Calculated properties

Task: estimate the r2SCAN with a full core hole result for an O atom (neighbours Ga at 1.89 Å (which has 4 O), Ga at 2.00 Å (3 O), In at 2.16 Å (5 O); 2.86 Å from the defect) at an O vacancy (charge 0; the missing O was bonded to 1 Ga and 2 Zn; nearest metals Ga at 1.4 Å, Zn at 1.6 Å, Zn at 2.4 Å, Zn at 3.2 Å and In at 3.5 Å) in low-density amorphous structure of InGaZnO4 at 5.24 grams per cubic centimetre (remark: such values missed their lab check; a learned potential made the glass).
Answer: shift of the onset of the O K-edge absorption (relative to the same atom without the defect) -0.71 eV and shift of the centroid of the O K-edge absorption (relative to the same atom without the defect) -0.09 eV